TiNi5Si (P4/mmm, no. 123), Co_Ni (12-fold site), 1 out of 20 by r²SCAN → substitutional energy 0.23 eV
perovskite SrHfS3 (Pnma), (100) surface, 3.5 Å film by r²SCAN → surface formation energy 1.00 J/m^2